First-principles data

orthorhombic YGaAl3N5 (Imm2, No. 44), (100) plane strained biaxially by +1.5%, remaining dimensions unchanged | r2SCAN | ε_s 10.6
rhombohedral Ba2SrH3O3Br3 (R3, No. 146) | r2SCAN (remark: doubtful: differences from other cells or methods may come from unequal k-meshes, smearings or other settings) | ε_s 8.8
KCd2InSe2S2 (Fmm2) | PBEsol (remark: doubtful) | ε_s 10.1
monoclinic Li2YScSeS3 (Pm, No. 6) | r2SCAN | ε_s 20.0
GaAsO4 (Cmmm) | PBEsol (remark: doubtful) | ε_s 16.0
rhombohedral YBiSbInO6 (R3, No. 146), at 2 GPa | r2SCAN | ε_s 13.7
SrAlInSnO6 (R3), -1% biaxial strain in the (11-20) plane | PBEsol | ε_s 9.5
K2NaLiSSe (Pmm2), +1% biaxial strain in the (100) plane | r2SCAN+D3(BJ) | ε_s 9.5